Crystal & Space group & System & Theory & Result \\
\hline
tetragonal KPo$_{2}$Rb$_{3}$ & No. 115 & - & DFT (r2SCAN) & static ε$_{r}$ 5.9 \\
MgCd7SSe7 & P3m1 & -0.5% biaxial strain in the (0001) plane & hybrid DFT (HSE06) & calculated E$_{g}$ 1.67 eV \\